DFT results

| formula | system | functional | remark | result |
|---|---|---|---|---|
| Σ3 (110) twist grain boundary in fcc Rh | - | DFT (PBEsol) | not checked against measurements; the cut leaves faces that lie above the crystal's plain ones | work of separation 4.73 J/m2 |
| diamond-cubic Si Σ17 (223)/[1-10] symmetric tilt GB | - | hybrid DFT (HSE06) | not checked against measurements; a lower structure may exist; the cut leaves faces that lie above the crystal's plain ones; may depend on the cell's size | work of separation 2.76 J/m2 |
| [1-100]-tilt (22-49) symmetric grain boundary in hexagonal close-packed ruthenium | - | RPBE | not checked against measurements | work of separation 3.95 J/m2 |
| Σ5 (310)[001] symmetric tilt grain boundary in diamond-cubic C | - | DFT (r2SCAN) | not checked against measurements | work of separation 8.68 J/m2 |
| (31-43) TB in h.c.p. Os | - | DFT (PBEsol) | not checked against measurements | work of separation 5.77 J/m2 |
| the C40 VSi2(0001) / 7 Cl atoms per nm² / C40 VSi2(0001) junction | listed from the bottom up, close-packed rows parallel | DFT (PBEsol) | the same calculation in r2SCAN missed its lab check; an idealized interface | work of separation along the weakest cleavage plane 0.46 J/m2 |
| Σ17 (410)[001] symmetric tilt grain boundary in fluorite CoSi2 | - | DFT (PBEsol) | not checked against measurements; may include another fault beside the boundary; a lower structure may exist | work of separation 3.59 J/m2 |
| beta-Sn [010](301) STGB | - | RPBE | not checked against measurements; the work of separation may be too high; may depend on the cell's size | work of separation 0.54 J/m2 |
| (10-12) twin boundary of WC (WC structure) | - | RPBE | not checked against measurements | work of separation 5.96 J/m2 |
| Σ75 (7-51)[11-2] symmetric tilt grain boundary in CsCl-type RuAl | - | RPBE | not checked against measurements; may depend on the cell's size | work of separation 3.00 J/m2 |
| coincidence interface of RuAl(110) with Al-terminated α-Al2O3(0001) | 8:5 coincidence cell, rotation angle 0°, Al₂O₃ strained by 2.3% and 0.3% | DFT (PBEsol) | the same calculation in r2SCAN missed its lab check; an idealized interface; a lower structure may exist; the conductor's atoms have changed the termination; the work of separation splits a layer arbitrarily; the interface was relaxed in a higher electronic state; its electronic or magnetic state is unsure | work of separation for a clean split at the interface, with no atoms transferred between the faces 2.62 J/m2 |
| Σ5 (210)[001] symmetric tilt grain boundary in CsCl-type IrAl | - | DFT (r2SCAN) | not checked against measurements | work of separation 3.51 J/m2 |
| D022 Al3Ti(112) / 7.3 O atoms per nm² / D022 Al3Ti(112) junction | bottom-to-top order, close-packed directions parallel, both leads aligned | DFT (PBEsol) | the same calculation in r2SCAN missed its lab check; an idealized interface; a lower structure may exist | work of separation along the weakest cleavage plane 1.78 J/m2 |
| Cu/F/Cu sandwich with fcc (001) leads and an F coverage of 7 atoms/nm² | stack given from the bottom upwards, close-packed rows aligned | DFT (PBEsol) | the same calculation in r2SCAN missed its lab check; an idealized interface | work of separation along the weakest cleavage plane 1.75 J/m2 |
| Σ53 (950)[001] symmetric tilt grain boundary in fcc Al | - | RPBE | not checked against measurements | work of separation 1.36 J/m2 |
| FeB-type TiSi(010)/3.1 O atoms per nm²/FeB-type TiSi(010) junction | stack given from the bottom upwards, close-packed rows aligned | DFT (r2SCAN) | this method missed its lab check; an idealized interface; the parted faces rebuild; it has moments that may be an artifact; a lower structure may exist | work of separation along the weakest cleavage plane 2.73 J/m2 |
| hcp Ru(0001) / 14.7 O atoms per nm² / CsCl-type NiAl(110) junction | ordered bottom → top, 13:7 lateral supercell, strained ≤1.1%, close-packed directions in parallel | RPBE | the same calculation in r2SCAN missed its lab check; an idealized interface; the parted faces rebuild; a lower structure may exist | work of separation along the weakest cleavage plane 1.48 J/m2 |
| (21-34) TB in h.c.p. Ti | - | RPBE | not checked against measurements; the boundary is a wide layer | work of separation 3.12 J/m2 |
| metal-to-metal interface of bcc Mo(110) with an interfacial F dose of 3.6 × 10¹⁴ at/cm² | stack given from the bottom upwards, close-packed rows aligned | DFT (r2SCAN) | this method missed its lab check; an idealized interface | work of separation along the weakest cleavage plane 4.08 J/m2 |
| (11-20) twin boundary in WC-type TaN | - | DFT (PBEsol) | not checked against measurements | work of separation 6.02 J/m2 |
| the Σ75 (7-51)[11-2] symmetric tilt grain boundary in rock-salt MgO | - | hybrid DFT (HSE06) | not checked against measurements | work of separation 1.71 J/m2 |
| the (115)[1-10] symmetric tilt grain boundary in C11b MoSi2 | - | DFT (r2SCAN) | not checked against measurements | work of separation 3.26 J/m2 |
| the Σ5 (210)[001] symmetric tilt grain boundary in L12 Al3Sc | - | DFT (r2SCAN) | not checked against measurements | work of separation 2.28 J/m2 |
| the fcc Cu(111) / 6.8 F atoms per nm² / hcp Ru(0001) junction | listed from the bottom up, matched at 13:12 surface cells, strained by up to 1.4%, each crystal's close-packed rows turned from the last one's by 16° | DFT (r2SCAN) | this method missed its lab check; an idealized interface; the parted faces rebuild; a lower structure may exist | work of separation along the weakest cleavage plane 1.53 J/m2 |
| Σ21 (4-21)[11-2] symmetric tilt grain boundary in rock-salt HfN | - | DFT (r2SCAN) | not checked against measurements | work of separation 2.89 J/m2 |
| CsCl-type NiAl(110)/15.5 O atoms per nm²/CsCl-type NiAl(110) junction | stack given from the bottom upwards, close-packed rows aligned | DFT (r2SCAN) | this method missed its lab check; an idealized interface; the parted faces rebuild; it has moments that may be an artifact; a lower structure may exist | work of separation along the weakest cleavage plane 2.19 J/m2 |
| Σ5 (310)[001] symmetric tilt grain boundary in θ-CuAl2 | - | DFT (PBEsol) | not checked against measurements | work of separation 2.67 J/m2 |
| [1-10] symmetric tilt grain boundary Σ19(116) in bcc tantalum | - | DFT (r2SCAN) | not checked against measurements | work of separation 4.33 J/m2 |
| Au (fcc) Σ=3 asymmetric tilt boundary, GB planes (77-5)/(-1 -1 11), rotation axis [1-10] | - | RPBE | not checked against measurements; the work of separation may be too high; may not be converged | work of separation 0.90 J/m2 |
| Mo-terminated A15 Mo3Al(001) / 2.7 O atoms per nm² / AlMo2-terminated A15 Mo3Al(001) junction | stack given from the bottom upwards, close-packed rows aligned | DFT (r2SCAN) | this method missed its lab check; an idealized interface; it has moments that may be an artifact | work of separation along the weakest cleavage plane 4.26 J/m2 |
| Σ83(735) STGB with tilt axis [11-2] in fcc Ag | - | DFT (r2SCAN) | not checked against measurements | work of separation 1.58 J/m2 |
| Σ5 (210)[001] symmetric tilt grain boundary in rock-salt TiC | - | DFT (r2SCAN) | not checked against measurements | work of separation 3.38 J/m2 |